First-principles data

We ran DFT-r2SCAN on an In atom (bonded to 5 O; 3.83 Å from the defect) at an O vacancy holding one H (charge +1; as H on metal; the missing O was bonded to 3 Ga; nearest metals Ga at 1.6 Å, Ga at 2.1 Å, Ga at 2.7 Å, Ga at 2.8 Å and In at 3.3 Å) in a-InGaZnO4 (cooling rate 3 K/ps) (remark: such values missed their lab check, which had only other elements; a learned potential made the glass; includes a lasting rearrangement of the glass) and found that its ¹¹⁵In quadrupole coupling C_Q (eQV_zz/h) is -297 MHz and its η (EFG) is 0.57. When an In atom (bonded to 5 O at 2.10 to 2.21 Å) in amorphous oxide with a metal composition of In:Ga:Zn = 2:1:1 (sample 4, generated by quenching, no defect introduced) is calculated with r²SCAN with semicore states (remark: such values missed their lab check, which had only other elements; a learned potential made the glass), the ¹¹⁵In quadrupole coupling C_Q (eQV_zz/h) is -214 MHz. We ran LAK on r²SCAN geometries on an In atom (bonded to 5 O; to 6 O without the defect; 2.48 Å from the defect) at an O vacancy (charge 0; the missing O was bonded to 4 In; nearest metals In at 1.6 Å, In at 1.8 Å, In at 2.4 Å, In at 2.5 Å and In at 3.7 Å) in glassy In2O3 (remark: such values missed their lab check, which had only other elements; a learned potential made the glass) and found that its ¹¹⁵In quadrupole coupling C_Q (eQV_zz/h) is -275 MHz.